{"formula": "titanium monosulfide", "sg": "P63/mmc", "case": "-2.4% biaxial (10-10) strain at constant perpendicular cell length", "xc": "HISS", "remark": "doubtful: the average over energy may be far from the value at the Fermi level itself, and can even change the other way", "density of states N(E) averaged over approximately E_F ± 0.2 eV [states/eV per atom]": 0.298}
{"formula": "Ti3Ir2NiAl3", "sg": "P-62m", "case": "+4.5% biaxial (0001) strain at constant perpendicular cell length", "xc": "DFT-LDA", "density of states N(E) averaged over approximately E_F ± 0.2 eV [states/eV per atom]": 0.518, "E(ε) − E(0) [meV per atom]": 73.61, "⟨σ_∥⟩ (tension positive) [GPa]": 16.59}
{"formula": "MoSi2-type Zr2Pd", "sg": "I4/mmm", "xc": "r2SCAN meta-GGA", "density of states N(E) averaged over approximately E_F ± 0.2 eV [states/eV per atom]": 0.644, "mean carrier speed at the Fermi energy [10⁵ m/s]": 4.474, "intraband plasma frequency ω_p (isotropic average) [eV]": 4.565, "bare in-plane plasma frequency ω_p,ab [eV]": 4.690, "bare c-axis plasma frequency ω_p,c [eV]": 4.305, "bulk resistivity × MFP, directional mean [10⁻¹⁶ Ω m²]": 12.87}
{"formula": "HfTaW2C4", "sg": "Cmmm", "case": "cell parameters taken from HfTaNb2C4", "xc": "WC", "density of states N(E) averaged over approximately E_F ± 0.2 eV [states/eV per atom]": 0.382}
{"formula": "Fe3PbGe2", "sg": "P-6m2", "case": "cell parameters taken from Fe3Sn2Pb", "xc": "AM05", "density of states N(E) averaged over approximately E_F ± 0.2 eV [states/eV per atom]": 0.672, "spin polarization P close to the Fermi level [%]": -20.90, "maximum local spin moment [μ_B]": 2.529}
{"formula": "Mo3Ir", "sg": "Pm-3n", "case": "+2% uniaxial strain along [111]", "xc": "HSE06 hybrid DFT", "density of states N(E) averaged over approximately E_F ± 0.2 eV [states/eV per atom]": 0.840, "E(ε) − E(0) [meV per atom]": 4.620, "tension-positive uniaxial stress [GPa]": 4.691}
{"formula": "Heusler FeCo2Ge", "sg": "Fm-3m", "case": "+2.4% uniaxial strain along [110]", "xc": "DFT-LDA", "density of states N(E) averaged over approximately E_F ± 0.2 eV [states/eV per atom]": 1.361, "mean carrier speed at the Fermi energy [10⁵ m/s]": 1.974, "spin polarization P close to the Fermi level [%]": -67.00, "maximum local spin moment [μ_B]": 2.536, "E(ε) − E(0) [meV per atom]": 1.732, "tension-positive uniaxial stress [GPa]": 3.182}
{"formula": "BaNi2P2", "sg": "I4/mmm", "case": "ε_biax = +3.6% in the (001) plane", "xc": "vdW-DF3-opt1", "density of states N(E) averaged over approximately E_F ± 0.2 eV [states/eV per atom]": 0.701, "E(ε) − E(0) [meV per atom]": 15.13, "⟨σ_∥⟩ (tension positive) [GPa]": 3.938}
{"formula": "ZrGe", "sg": "Fm-3m", "xc": "AM05", "density of states N(E) averaged over approximately E_F ± 0.2 eV [states/eV per atom]": 0.248, "mean carrier speed at the Fermi energy [10⁵ m/s]": 4.720}
{"formula": "nickel monophosphide", "sg": "Cmcm", "case": "cell parameters taken from MoP", "xc": "HSE06 hybrid DFT", "density of states N(E) averaged over approximately E_F ± 0.2 eV [states/eV per atom]": 0.314, "mean carrier speed at the Fermi energy [10⁵ m/s]": 7.367}
{"formula": "CoFI", "sg": "P21/m", "xc": "DFT-LDA", "density of states N(E) averaged over approximately E_F ± 0.2 eV [states/eV per atom]": 1.192, "spin polarization P close to the Fermi level [%]": -84.71, "maximum local spin moment [μ_B]": 2.413}
{"formula": "CoCuW2P4", "sg": "P-3m1", "xc": "LDA (VWN)", "density of states N(E) averaged over approximately E_F ± 0.2 eV [states/eV per atom]": 0.445}
{"formula": "CdSc2InN", "sg": "P4/mmm", "xc": "N12", "density of states N(E) averaged over approximately E_F ± 0.2 eV [states/eV per atom]": 0.432}
{"formula": "AgIr7", "sg": "P4/mmm", "xc": "r2SCAN meta-GGA", "density of states N(E) averaged over approximately E_F ± 0.2 eV [states/eV per atom]": 0.848}
{"formula": "SrNiSn3", "sg": "I4mm", "xc": "MS-B86bl", "density of states N(E) averaged over approximately E_F ± 0.2 eV [states/eV per atom]": 0.343}
{"formula": "Ti2PdAg", "sg": "Fm-3m", "xc": "HSE06 hybrid DFT", "density of states N(E) averaged over approximately E_F ± 0.2 eV [states/eV per atom]": 0.407, "spin polarization P close to the Fermi level [%]": -24.60, "maximum local spin moment [μ_B]": 1.157}